Q: What does HSE06 band edges on the r2SCAN+rVV10 line-up give for a shorted capacitor of polar (Pca21) Hf0.5Zr0.5O2 (111) between Pt(111) electrodes (6 cation planes thick, ordered alloy, fcc Pt strained to fit the film, abrupt single-domain model, polarization counted from cubic fluorite, with 1 O removed for each outermost cation at its top interface, polarized away from the top interface) (remark: this method missed its lab check)?
A: The electron SBH at the interface on the tail side of the polarization vector is 2.04 eV, the n-type Schottky barrier with polarisation pointing towards the interface is 2.80 eV, the hole barrier Φh at the interface with negative bound polarization charge is 3.74 eV and the EF − EV at the interface that the polarisation points towards is 2.98 eV.

Q: What does HSE06 band edges on the r2SCAN+rVV10 line-up give for (001)-oriented polar orthorhombic ZrO2 (space group Pca2_1) between short-circuited (110)-oriented tungsten electrodes (8 cation planes thick, bcc W strained to fit the film, abrupt single-domain model, polarization counted from cubic fluorite, with 1/2 N added for each outermost cation at its top interface, polarized toward the top interface) (remark: this method missed its lab check)?
A: The electron SBH at the interface on the tail side of the polarization vector is 1.95 eV, the n-type Schottky barrier with polarisation pointing towards the interface is 1.87 eV, the hole barrier Φh at the interface with negative bound polarization charge is 3.61 eV and the EF − EV at the interface that the polarisation points towards is 3.69 eV.

Q: What does self-consistent HSE06 on r2SCAN+rVV10 geometries give for a ferroelectric orthorhombic (Pca2_1) ZrO2 (001) film sandwiched between short-circuited NiO2-terminated LaNiO3(001) electrodes (8 cation layers thick, cubic perovskite LaNiO3 electrodes strained to the film, abrupt single-domain model, P relative to cubic fluorite) (remark: the same calculation in HSE06 missed its lab check; the electrode is strained by up to 5.7%; an electrode reconstructed; sensitive to spin; carriers spilled into the film in r2SCAN+rVV10, so barriers and fields reflect a pinned band edge, not the interface; a hybrid is unreliable in the metal)?
A: The electron SBH at the interface on the tail side of the polarization vector is 4.92 eV, the n-type Schottky barrier with polarisation pointing towards the interface is 4.66 eV, the hole barrier Φh at the interface with negative bound polarization charge is 0.64 eV and the EF − EV at the interface that the polarisation points towards is 0.90 eV.

Q: What does LDA on r2SCAN+rVV10 geometries give for the Mo(110)/w-Al0.67Sc0.33N(0001)/Mo(110) capacitor in short circuit (8 cation planes thick, ordered alloy with zigzag chains of the rarer cation, bcc Mo strained to fit the film, abrupt single-domain model, with 1/3 N removed and 1/3 O added for each outermost cation at its top interface, polarized toward the top interface) (remark: the same calculation in HSE06 missed its lab check)?
A: The electron SBH at the interface on the tail side of the polarization vector is 0.75 eV, the n-type Schottky barrier with polarisation pointing towards the interface is 0.59 eV, the hole barrier Φh at the interface with negative bound polarization charge is 1.99 eV and the EF − EV at the interface that the polarisation points towards is 2.15 eV.

Task: estimate the HSE06 band edges on the r2SCAN+rVV10 line-up result for a Pca2_1 ZrO2(111) ferroelectric capacitor with Cr(111) electrodes under short-circuit boundary conditions (6 cation layers thick, bcc Cr strained to match the film, single domain with abrupt interfaces, polarization relative to cubic fluorite) (remark: this method missed its lab check; the electrode is strained by up to 6.5%; an electrode reconstructed; sensitive to spin).
Answer: electron SBH at the interface on the tail side of the polarization vector 1.35 eV, n-type Schottky barrier with polarisation pointing towards the interface 1.74 eV, hole barrier Φh at the interface with negative bound polarization charge 4.19 eV and EF − EV at the interface that the polarisation points towards 3.80 eV

Q: What does r2SCAN+rVV10 give for (001)-oriented polar orthorhombic HfO2 (space group Pca2_1) between short-circuited (110)-oriented molybdenum electrodes (8 cation planes thick, bcc Mo strained to fit the film, abrupt single-domain model, polarization counted from cubic fluorite, with 1/2 N added for each outermost cation at its top interface, polarized away from the top interface) (remark: the same calculation in HSE06 missed its lab check)?
A: The electron SBH at the interface on the tail side of the polarization vector is 1.93 eV, the n-type Schottky barrier with polarisation pointing towards the interface is 2.36 eV, the hole barrier Φh at the interface with negative bound polarization charge is 3.05 eV and the EF − EV at the interface that the polarisation points towards is 2.62 eV.

Task: estimate the LDA on r2SCAN+rVV10 geometries result for a shorted capacitor of monoclinic (P21/c) Hf0.5Zr0.5O2 (001) between Ta-ended TaN(111) electrodes (8 cation planes thick, ordered alloy, clamped to the polar phase's lattice, twofold axis a along the polar phase's long axis, rock-salt TaN strained to fit the film, abrupt single-domain model) (remark: the same calculation in HSE06 missed its lab check; a band edge may be pinned at the Fermi level).
Answer: average electron Schottky barrier of the top and bottom interfaces 0.25 eV and ΦBp (mean of top and bottom interfaces) 3.49 eV

Task: estimate the RPBE on r2SCAN+rVV10 geometries result for the Pt(111)/w-AlN(0001)/Pt(111) capacitor in short circuit (8 cation planes thick, fcc Pt strained to fit the film, abrupt single-domain model, with 1/3 N removed and 1/3 O added for each outermost cation at its top interface, polarized toward the top interface) (remark: the same calculation in HSE06 missed its lab check; an electrode reconstructed).
Answer: electron SBH at the interface on the tail side of the polarization vector 3.04 eV, n-type Schottky barrier with polarisation pointing towards the interface 2.29 eV, hole barrier Φh at the interface with negative bound polarization charge 1.28 eV and EF − EV at the interface that the polarisation points towards 2.02 eV

Task: estimate the HSE06 band edges on the r2SCAN+rVV10 line-up result for a shorted capacitor of tetragonal (P42/nmc) ZrO2 (100) between Ni(001) electrodes (8 cation planes thick, clamped to the polar phase's lattice, pseudocubic indices, fourfold axis in the plane along the polar phase's long axis, fcc Ni strained to fit the film, abrupt single-domain model) (remark: this method missed its lab check).
Answer: average electron Schottky barrier of the top and bottom interfaces 1.42 eV and ΦBp (mean of top and bottom interfaces) 4.34 eV

Task: estimate the TASK on r2SCAN+rVV10 geometries result for the TiB2/o-Hf0.5Zr0.5O2/TiB2 stack in short circuit ((001)-oriented Pca2_1 film, Ti-terminated (0001) electrodes) (ferroelectric: ordered alloy, 8 cation layers, single domain, electrodes: AlB2-type TiB2 strained to the ferroelectric, interfaces: abrupt, polarization reference: cubic fluorite) (remark: the same calculation in HSE06 missed its lab check; a band edge is near the Fermi level in r2SCAN+rVV10, so carriers may spill into the film; electrons in the film probably pin an interface's barrier).
Answer: n-type Schottky barrier with polarisation pointing towards the interface 0.02 eV

Q: What does LDA on r2SCAN+rVV10 geometries give for the W(110)/w-Al0.67Sc0.33N(0001)/W(110) capacitor in short circuit (8 cation planes thick, ordered alloy with zigzag chains of the rarer cation, bcc W strained to fit the film, abrupt single-domain model, with 1 N added for each outermost cation at its top interface, polarized toward the top interface) (remark: the same calculation in HSE06 missed its lab check)?
A: The electron SBH at the interface on the tail side of the polarization vector is 0.76 eV, the n-type Schottky barrier with polarisation pointing towards the interface is 1.60 eV, the hole barrier Φh at the interface with negative bound polarization charge is 2.10 eV and the EF − EV at the interface that the polarisation points towards is 1.25 eV.

Task: estimate the r2SCAN+rVV10 result for a Pca2_1 ZrO2(111) ferroelectric capacitor with Au(111) electrodes under short-circuit boundary conditions (6-cation-layer monodomain film, abrupt interfaces, face-centered cubic gold strained to match, cubic fluorite as the polarization reference) (remark: the same calculation in HSE06 missed its lab check; the electrode is strained by up to 6.8%; an electrode reconstructed).
Answer: electron SBH at the interface on the tail side of the polarization vector 2.17 eV, n-type Schottky barrier with polarisation pointing towards the interface 1.86 eV, hole barrier Φh at the interface with negative bound polarization charge 2.25 eV and EF − EV at the interface that the polarisation points towards 2.56 eV

Q: What does LDA on r2SCAN+rVV10 geometries give for (001)-oriented polar orthorhombic Hf0.5Zr0.5O2 (space group Pca2_1) between short-circuited (110)-oriented molybdenum electrodes (8 cation planes thick, ordered alloy, bcc Mo strained to fit the film, abrupt single-domain model, polarization relative to cubic fluorite, W replacing the metal in the top electrode's first plane, P pointing away from the top interface) (remark: the same calculation in HSE06 missed its lab check)?
A: The electron SBH at the interface on the tail side of the polarization vector is 1.22 eV, the n-type Schottky barrier with polarisation pointing towards the interface is 1.30 eV, the hole barrier Φh at the interface with negative bound polarization charge is 2.76 eV and the EF − EV at the interface that the polarisation points towards is 2.68 eV.

Q: What does LDA on r2SCAN+rVV10 geometries give for wurtzite Ga0.67Sc0.33N(0001) sandwiched between short-circuited Hf(0001) electrodes (film thickness 8 cation layers, ordered zigzag chains of the minor cation, hcp Hf constrained to the film's in-plane lattice, one domain) (remark: the same calculation in HSE06 missed its lab check; an interface reacted; rough, as the potential in the film isn't linear)?
A: The electron SBH at the interface on the tail side of the polarization vector is 0.73 eV, the n-type Schottky barrier with polarisation pointing towards the interface is 1.09 eV, the hole barrier Φh at the interface with negative bound polarization charge is 2.30 eV and the EF − EV at the interface that the polarisation points towards is 1.94 eV.

Q: What does PBEsol on r2SCAN+rVV10 geometries give for a metal-ferroelectric-metal stack of (001)-oriented Pca2_1 Hf0.5Zr0.5O2 and Si-terminated CoSi2(001) at zero bias (8 cation planes thick, ordered alloy, fluorite-type CoSi2 strained to fit the film, abrupt single-domain model, polarization counted from cubic fluorite, with 1/2 O added for each outermost cation at its top interface, polarized away from the top interface) (remark: the same calculation in HSE06 missed its lab check; the electrode is strained by up to 5.1%)?
A: The electron SBH at the interface on the tail side of the polarization vector is 2.20 eV, the n-type Schottky barrier with polarisation pointing towards the interface is 1.46 eV, the hole barrier Φh at the interface with negative bound polarization charge is 1.82 eV and the EF − EV at the interface that the polarisation points towards is 2.56 eV.

Q: What does RPBE on r2SCAN+rVV10 geometries give for ferroelectric orthorhombic (Pca2_1) Hf0.5Zr0.5O2(001) sandwiched between RuAl(110) electrodes under short-circuit conditions (8 cation planes, ordered alloy, CsCl-type RuAl matched to film, abrupt, single domain, P from cubic fluorite, O added at 1/2 per outermost cation at the top interface, polarized away from the top interface) (remark: the same calculation in HSE06 missed its lab check)?
A: The electron SBH at the interface on the tail side of the polarization vector is 1.46 eV, the n-type Schottky barrier with polarisation pointing towards the interface is 1.52 eV, the hole barrier Φh at the interface with negative bound polarization charge is 2.70 eV and the EF − EV at the interface that the polarisation points towards is 2.64 eV.

Task: estimate the PBEsol with a finer k-mesh on r2SCAN+rVV10 geometries result for the TiN/o-Hf0.5Zr0.5O2/TiN stack in short circuit ((001)-oriented Pca2_1 film, Ti-terminated (111) electrodes) (8 cation planes thick, ordered alloy, rock-salt TiN strained to fit the film, abrupt single-domain model, polarization counted from cubic fluorite, with 1/2 O removed and 1/2 F added for each outermost cation at its top interface, polarized away from the top interface) (remark: the same calculation in HSE06 missed its lab check; the film became distorted at an interface).
Answer: electron SBH at the interface on the tail side of the polarization vector 0.78 eV, n-type Schottky barrier with polarisation pointing towards the interface 0.33 eV, hole barrier Φh at the interface with negative bound polarization charge 3.23 eV and EF − EV at the interface that the polarisation points towards 3.68 eV

Q: What does r2SCAN+rVV10 give for the Pt(111)/w-Al0.67Sc0.33N(0001)/Pt(111) capacitor in short circuit (8 cation planes thick, ordered alloy with zigzag chains of the rarer cation, fcc Pt strained to fit the film, abrupt single-domain model, with 1 N removed and 1 O added for each outermost cation at its top interface, polarized toward the top interface) (remark: the same calculation in HSE06 missed its lab check; a band edge is near the Fermi level in r2SCAN+rVV10, so carriers may spill into the film)?
A: The electron SBH at the interface on the tail side of the polarization vector is 1.57 eV, the n-type Schottky barrier with polarisation pointing towards the interface is -0.11 eV, the hole barrier Φh at the interface with negative bound polarization charge is 1.26 eV and the EF − EV at the interface that the polarisation points towards is 2.94 eV.

Q: What does TASK on r2SCAN+rVV10 geometries give for the TiN/o-HfO2/TiN stack in short circuit ((001)-oriented Pca2_1 film, Ti-terminated (111) electrodes) (8 cation planes thick, rock-salt TiN strained to fit the film, abrupt single-domain model, polarization counted from cubic fluorite, with 1/2 O removed and 1/2 N added for each outermost cation at its top interface, polarized toward the top interface) (remark: the same calculation in HSE06 missed its lab check; a band edge is near the Fermi level in r2SCAN+rVV10, so carriers may spill into the film; electrons in the film probably pin an interface's barrier)?
A: The electron SBH at the interface on the tail side of the polarization vector is 1.39 eV, the n-type Schottky barrier with polarisation pointing towards the interface is 0.26 eV, the hole barrier Φh at the interface with negative bound polarization charge is 4.41 eV and the EF − EV at the interface that the polarisation points towards is 5.54 eV.

Q: What does LDA on r2SCAN+rVV10 geometries give for a metal–ferroelectric–metal stack (P4mm PbTiO3 (001) film, CoAl (001) electrodes with Co termination, short-circuited) (16 cation planes thick, ending in TiO2 below and PbO above, CsCl-type CoAl strained to fit the film, abrupt single-domain model, polarized toward the top interface) (remark: the same calculation in HSE06 missed its lab check; carriers spilled into the film in r2SCAN+rVV10, so barriers and fields reflect a pinned band edge, not the interface)?
A: The electron SBH at the interface on the tail side of the polarization vector is 0.63 eV, the n-type Schottky barrier with polarisation pointing towards the interface is -0.21 eV, the hole barrier Φh at the interface with negative bound polarization charge is 0.96 eV and the EF − EV at the interface that the polarisation points towards is 1.80 eV.

Task: estimate the LDA on r2SCAN+rVV10 geometries result for a VN(001)/P4mm-KNbO3(001)/VN(001) capacitor under short-circuit boundary conditions (16 cation planes thick, ending in NbO2 below and KO above, rock-salt VN strained to fit the film, started as one domain, polarized toward the top interface, polarity named as it started) (remark: the same calculation in HSE06 missed its lab check; the film split into two opposed domains, so its polarization and field are only means; carriers spilled into the film in r2SCAN+rVV10, so barriers and fields reflect a pinned band edge, not the interface; rough, as the potential in the film isn't linear).
Answer: electron SBH at the interface on the tail side of the polarization vector -0.37 eV, n-type Schottky barrier with polarisation pointing towards the interface -0.72 eV, hole barrier Φh at the interface with negative bound polarization charge 1.83 eV and EF − EV at the interface that the polarisation points towards 2.18 eV

Q: What does r2SCAN+rVV10 give for a shorted thin-film capacitor of wurtzite-structured Al0.67Sc0.33N(0001) with Ti-terminated TiN(111) as top and bottom electrodes (8 cation planes thick, ordered alloy with zigzag chains of the minority cation, rock-salt TiN strained to the film, abrupt single-domain model, Ru replacing the metal in the electrode's first plane at the top interface, P pointing toward the top interface) (remark: the same calculation in HSE06 missed its lab check; the electrode is strained by up to 5.6%)?
A: The electron SBH at the interface on the tail side of the polarization vector is 0.66 eV, the n-type Schottky barrier with polarisation pointing towards the interface is 1.77 eV, the hole barrier Φh at the interface with negative bound polarization charge is 2.69 eV and the EF − EV at the interface that the polarisation points towards is 1.58 eV.

Task: estimate the PBEsol with a finer k-mesh on r2SCAN+rVV10 geometries result for the TiN/o-ZrO2/TiN stack in short circuit ((001)-oriented Pca2_1 film, Ti-terminated (111) electrodes) (8 cation planes thick, rock-salt TiN strained to fit the film, abrupt single-domain model, polarization counted from cubic fluorite, with 1/2 N added for each outermost cation at its top interface, polarized toward the top interface) (remark: the same calculation in HSE06 missed its lab check).
Answer: electron SBH at the interface on the tail side of the polarization vector 0.79 eV, n-type Schottky barrier with polarisation pointing towards the interface 0.43 eV, hole barrier Φh at the interface with negative bound polarization charge 3.07 eV and EF − EV at the interface that the polarisation points towards 3.43 eV

Task: estimate the TASK on r2SCAN+rVV10 geometries result for a short-circuited stack of SrO-terminated SrRuO3(001) bottom electrode, tetragonal P4mm BaTiO3 (001) film and Ir(001) top electrode (17 cation planes, TiO2-terminated, cubic perovskite SrRuO3 and fcc Ir electrodes strained to the film, abrupt single-domain model, P down after spontaneous switching from P up) (remark: the same calculation in HSE06 missed its lab check; sensitive to spin; a band edge is near the Fermi level in r2SCAN+rVV10, so carriers may spill into the film).
Answer: electron SBH at the interface on the tail side of the polarization vector 0.58 eV, n-type Schottky barrier with polarisation pointing towards the interface 0.30 eV, hole barrier Φh at the interface with negative bound polarization charge 2.04 eV and EF − EV at the interface that the polarisation points towards 2.32 eV